When SnAcCsS₃ (P2₁/m, no. 11) is calculated with r²SCAN+rVV10, the main component V_zz of the EFG tensor at Cs is -6.62 ×10²¹ V/m², the η_Q(Cs) is 0.34, the magnitude of the Cs quadrupole coupling constant is 0.549 MHz, the highest nuclear quadrupole resonance frequency of cesium is 0.116 MHz, the main component V_zz of the EFG tensor at Ac is 19.4 ×10²¹ V/m² and the η_Q(Ac) is 0.72. When Cr₃AlMg₂S₈ (R3̄m, no. 166) is calculated with r²SCAN, the largest spin magnetic moment in an atom-centered sphere is 2.79 μB. We ran r²SCAN+rVV10 on C₁₀H₁₄CuIS₂ (C2/m, no. 12) and found that its hole DOS mass m_dh is 13 m₀, its N_V (300 K) is 1.1e+21 cm^-3 and its energy offset between the first and second valence bands is 0.03 eV. We ran r²SCAN+U on Pu₃NaK₄O₁₂ (C2/m, no. 12) and found that its depth of the other spin channel's band edge below the valence band maximum is 0.69 eV and its width of the fully spin-polarized energy window above the CBM is 0.34 eV.